| Compound | Symmetry | System | Functional | Remark | Result |
|---|---|---|---|---|---|
| Ge3Si3N8 | C2 | - | PET-OMat-S (machine-learned potential) | without LO-TO splitting | highest optical phonon frequency at Γ 893 cm^-1 |
| antifluorite rubidium selenide | Fm-3m | +2.4% biaxial strain in the (110) plane, other dimensions held | DFT (PBE) | - | mean nearest-neighbour (NN) spacing 3.552 Å; minimum distance from Rb to its nearest neighbors 3.552 Å; longest Rb–X distance (X = first-shell neighbor) 3.594 Å |
| Nb2W3C2N3 | P-6m2 | -2% biaxial strain in the (0001) plane | r2SCAN meta-GGA | doubtful | energy relative to the unstrained structure 22.25 meV per atom |
| C5 Si4 Ti1 | R3m | - | DFT-LDA | - | calculated energy gap 1.1 eV |